First-principles data

(530)-oriented BaCu2Al3 surface [Cmcm, no. 63] by r2SCAN+rVV10 (remark: perhaps lowered by a distortion) -> surface energy γ 1.15 J m-2
(10-14)-oriented LiNbO3-type MgTiO3 surface [R3c, no. 161], a different cut by DFT (r2SCAN) (remark: may be polar) -> surface energy γ 2.62 J m-2
Ca3Pt2P3 [Cmcm], (170) surface by DFT (r2SCAN) -> surface energy γ 0.86 J m-2
Sc4Ni3Ir [Im-3m], (321) surface, no spin by DFT (r2SCAN) -> surface energy γ 1.66 J m-2
(101)-oriented ScZr2Si2 surface [P4/mbm, no. 127] by r2SCAN+rVV10 -> surface energy γ 2.27 J m-2
(131)-oriented HfTi2Ge surface [Cmcm, no. 63] by DFT (r2SCAN) -> surface energy γ 1.89 J m-2
(0001)-oriented Sb4S3 surface [R-3m, no. 166] by r2SCAN+D4 -> surface energy γ 0.15 J m-2
(110)-oriented SnNbO4 surface [C2/c, no. 15] by DFT (r2SCAN) (remark: perhaps lowered by a distortion) -> surface energy γ 0.64 J m-2
(31-3)-oriented SbTeSe surface [C2/m, no. 12] by r2SCAN+rVV10 -> surface energy γ 0.29 J m-2
(100)-oriented Ta5NbC4 surface [C2/m, no. 12] by DFT (PBEsol) -> surface energy γ 2.66 J m-2
BaYAgSe3 [Cmcm], (130) surface by r2SCAN+rVV10 -> surface energy γ 0.58 J m-2
(001)-oriented Bi2O2Se surface [I4/mmm, no. 139] by DFT (r2SCAN) -> surface energy γ 0.43 J m-2
(1-10)-oriented Ca4Ti4O11 surface [P1, no. 1] by r2SCAN+rVV10 -> surface energy γ 1.37 J m-2
(021)-oriented ScNiZn surface [Cmcm, no. 63], nonmagnetic calculation by r2SCAN+rVV10 -> surface energy γ 1.85 J m-2
(111)-oriented LaNiBN surface [P4/nmm, no. 129], nonmagnetic calculation by DFT (r2SCAN) -> surface energy γ 1.06 J m-2
HfPd3 [Pm-3m], (111) surface by DFT (r2SCAN) -> surface energy γ 1.68 J m-2